When CuAl5Te8 in C2 is calculated with r2SCAN+rVV10 and r2SCAN, the Fröhlich polaron coupling constant for holes is 0.475, the polaronic binding energy of a hole is 16 meV and the averaged LO-phonon energy E_LO is 33 meV.
We ran r2SCAN+rVV10 and r2SCAN on tetragonal K₂HgSnSe₄ in I4̄2m, #121 and found that its Fröhlich polaron coupling constant for holes is 2.07, its polaronic binding energy of a hole is 42 meV, its polaron-renormalized hole effective mass is 1.5 m_e and its averaged LO-phonon energy E_LO is 19 meV.
When tetragonal Ba₄Ga₄SnSe₁₂ in P4̄2₁c, #114 is calculated with r2SCAN+rVV10 and r2SCAN, the Fröhlich polaron coupling constant for holes is 3.78, the polaronic binding energy of a hole is 80 meV, the polaron-renormalized hole effective mass is 13 m_e and the averaged LO-phonon energy E_LO is 20 meV.
When tetragonal LuTaO₄ in I4₁/a, #88 is calculated with r2SCAN, the Fröhlich polaron coupling constant for holes is 4.59, the polaronic binding energy of a hole is 288 meV, the polaron-renormalized hole effective mass is 8.8 m_e and the averaged LO-phonon energy E_LO is 59 meV.
We ran r2SCAN on trigonal Pd₂ZrO₆ in P3̄1m, #162 and found that its Fröhlich polaron coupling constant for holes is 1.54, its polaronic binding energy of a hole is 98 meV and its averaged LO-phonon energy E_LO is 62 meV.
When brenkite (Ca₂(CO₃)F₂) is calculated with r2SCAN, the Fröhlich polaron coupling constant for holes is 26.7 and the averaged LO-phonon energy E_LO is 45 meV.
When wurtzite-derived Zn₃MoN₄ is calculated with r2SCAN, the Fröhlich polaron coupling constant for holes is 1.27, the polaronic binding energy of a hole is 90 meV, the polaron-renormalized hole effective mass is 2.0 m_e and the averaged LO-phonon energy E_LO is 70 meV.
We ran r2SCAN+rVV10 and r2SCAN on hexagonal ordered GaSe₀.₇₅S₀.₂₅ in P6₃mc, #186 and found that its Fröhlich polaron coupling constant for holes is 0.600, its polaronic binding energy of a hole is 20 meV, its polaron-renormalized hole effective mass is 0.46 m_e and its averaged LO-phonon energy E_LO is 34 meV.